DFT results

Crystal & Space group & System & Theory & 3D migration barrier [eV] \\
\hline
Co2SiO4 & Pnma & Co migration by the vacancy mechanism, charge: 2, path: the easiest that leads in all three directions & r²SCAN+U on a learned potential's paths & 1.27 \\
Ruddlesden-Popper dibarium stannate & - & O diffusion via vacancies, ion charge: -2, path: the easiest that leads in all three directions & r²SCAN on a learned potential's paths & 2.09 \\
orthorhombic CeOs₂B₂ & No. 70 & B diffusion via vacancies, path: the easiest that leads in all three directions & r²SCAN on a learned potential's paths & 4.00 \\